Calculated properties

TiCl3 adspecies on the Al termination of Al3Ti(110) / rev-vdW-DF2 / shortest bond from adsorbate Ti to surface Ti: 2.67 Å / shortest bond from adsorbate Ti to surface Al: 2.89 Å / shortest bond from adsorbate Cl to surface Al: 2.37 Å / longest Ti-Cl bond length within the adsorbate: 2.44 Å
TiF3 on Al-terminated γ-TiAl(110) / rev-vdW-DF2 / shortest bond from adsorbate Ti to surface Ti: 2.58 Å / shortest bond from adsorbate Ti to surface Al: 2.77 Å / shortest bond from adsorbate F to surface Al: 1.86 Å / longest Ti-F bond length within the adsorbate: 2.02 Å
atomic Ti adsorbed on Si-terminated C54-TiSi2(111) / rev-vdW-DF2 / shortest bond from adsorbate Ti to surface Ti: 2.51 Å / shortest bond from adsorbate Ti to surface Si: 2.56 Å